According to r2SCAN, BaAl2Hf2O8 (P-3) has an elastic stiffness c13 of 52.76 GPa, an elastic stiffness c33 of 95.34 GPa, an elastic stiffness c44 of 21.18 GPa, a Poisson's ratio (Hill) of 0.345, a polycrystalline longitudinal elastic wave velocity v_l of 4.662 km s⁻¹ and a v_t (polycrystal) of 2.266 km s⁻¹.
At the PBEsol level, TlLiHgTe2 (I-4m2) shows an elastic stiffness c13 of 19.79 GPa, an elastic stiffness c33 of 54.25 GPa, an elastic stiffness c44 of 2.92 GPa and a Poisson's ratio (Hill) of 0.380.
At the PBEsol level, tetragonal ZnLuAlTe4 (I-4) shows an elastic stiffness c13 of 24.00 GPa, an elastic stiffness c33 of 26.70 GPa, an elastic stiffness c44 of 15.01 GPa, a Poisson's ratio (Hill) of 0.367, a polycrystalline longitudinal elastic wave velocity v_l of 2.530 km s⁻¹ and a v_t (polycrystal) of 1.161 km s⁻¹.
At the PBEsol level, hexagonal RbLuTe2 (P6_3/mmc) shows an elastic stiffness c13 of 18.67 GPa, an elastic stiffness c33 of 54.91 GPa, an elastic stiffness c44 of 20.02 GPa, a Poisson's ratio (Hill) of 0.249, a polycrystalline longitudinal elastic wave velocity v_l of 3.002 km s⁻¹ and a v_t (polycrystal) of 1.736 km s⁻¹.
At the LDA level, 1T-Lu2CCl2 shows an elastic stiffness c13 of 13.30 GPa, an elastic stiffness c33 of 47.47 GPa, an elastic stiffness c44 of 9.33 GPa and a Poisson's ratio (Hill) of 0.254.
At the HSE06 level, rhombohedral Sc2InS (R-3m) shows an elastic stiffness c13 of 62.83 GPa, an elastic stiffness c33 of 143.2 GPa, an elastic stiffness c44 of 61.21 GPa, a Poisson's ratio (Hill) of 0.251, a polycrystalline longitudinal elastic wave velocity v_l of 5.584 km s⁻¹ and a v_t (polycrystal) of 3.221 km s⁻¹.
At the r2SCAN level, tetragonal SrCuO2 shows an elastic stiffness c13 of 48.18 GPa, an elastic stiffness c33 of 179.9 GPa, an elastic stiffness c44 of 55.23 GPa, a Poisson's ratio (Hill) of 0.255, a polycrystalline longitudinal elastic wave velocity v_l of 6.187 km s⁻¹ and a v_t (polycrystal) of 3.547 km s⁻¹.
At the r2SCAN level, tetragonal Mo2NiCo (P4/mmm) (remark: doubtful) shows an elastic stiffness c13 of 191.7 GPa, an elastic stiffness c33 of 391.1 GPa, an elastic stiffness c44 of 165.8 GPa and a Poisson's ratio (Hill) of 0.309.
At the r2SCAN level, tetragonal HfAlGa2 (P4/mmm) shows an elastic stiffness c13 of 82.50 GPa, an elastic stiffness c33 of 189.6 GPa, an elastic stiffness c44 of 52.85 GPa, a Poisson's ratio (Hill) of 0.330, a polycrystalline longitudinal elastic wave velocity v_l of 4.398 km s⁻¹ and a v_t (polycrystal) of 2.217 km s⁻¹.
According to PBEsol, ZrFe4Al8 (I4/mmm) (at 5 GPa) has an elastic stiffness c13 of 74.26 GPa, an elastic stiffness c33 of 346.8 GPa, an elastic stiffness c44 of 87.71 GPa, a highest spin moment of any atom of 1.233 μB, a Poisson's ratio (Hill) of 0.233 and a polycrystalline longitudinal elastic wave velocity v_l of 7.801 km s⁻¹.
According to GAM, trigonal Sr5PbSe6 (P-31m) has an elastic stiffness c13 of 17.81 GPa, an elastic stiffness c33 of 85.13 GPa, an elastic stiffness c44 of 21.89 GPa, a Poisson's ratio (Hill) of 0.246, a polycrystalline longitudinal elastic wave velocity v_l of 3.781 km s⁻¹ and a v_t (polycrystal) of 2.195 km s⁻¹.
According to r2SCAN, Ac2SeTeCl2 (P-3m1) has an elastic stiffness c13 of 35.39 GPa, an elastic stiffness c33 of 51.01 GPa, an elastic stiffness c44 of 21.89 GPa and a Poisson's ratio (Hill) of 0.427.